compound, symmetry, case, functional, remark, result
BaAgIn6, P4/mmm, -, BEEF-vdW, -, calculated bandgap energy 0.00 eV
tricesium bismuthide, P6_3/mmc, on the lattice of Fr3Bi, PBEsol, -, N(E) within ~0.2 eV of E_F 0.530 states/eV per atom
NiGaSe2, Pmn2_1, -, PBEsol, -, volume 20.7 Å^3/atom
LuTl3, Pm-3m, -, PBEsol, doubtful, N(E) within ~0.2 eV of E_F 0.458 states/eV per atom
CsK2F3, P-3m1, -, GW (G₀W₀@r2SCAN), -, calculated bandgap energy 9.32 eV
sulfur(IV) oxide, Aea2, +1% uniaxial strain along [010], GW (G₀W₀@r2SCAN), -, calculated bandgap energy 7.06 eV
Hf3Se5Te, R3, -, N12, doubtful: it includes the strain energy of another functional's geometry, E_form -1.16 eV per atom
C4F6, R-3m, at 3 GPa, HSE06+BSE, -, E_b^exc of the direct-exciton ground state 4.407 eV; energy of the first bright exciton 6.238 eV; refractive index n at 589 nm with electron-hole interaction 1.544
Ta2TiO6, C2/m, C2/m order with 67% unlike pairs, r2SCAN-L, -, N(E) within ~0.4 eV of E_F 0.401 states/eV per atom; spin polarisation of the electronic states near the Fermi level 38.45 %; max. atomic spin moment m_s 1.026 Bohr magnetons
MgGd3O, R-3m, -, r2SCAN, -, E_form -1.24 eV per atom
gillespite-type SrCrSi4O10, -, -, HISS, -, elastic stiffness coefficient c44 22.32 GPa; max. atomic spin moment m_s 3.266 Bohr magnetons; Poisson's ratio (Hill) 0.325; aggregate compressional wave velocity V_P 6.916 km/s; isotropic aggregate V_S 3.519 km/s; elastic-constant Debye temperature T_D 492.6 K
Ni5GaAs, P4/mmm, on the lattice of Ni5MgAs, HSE06, -, N(E) within ~0.2 eV of E_F 0.114 states/eV per atom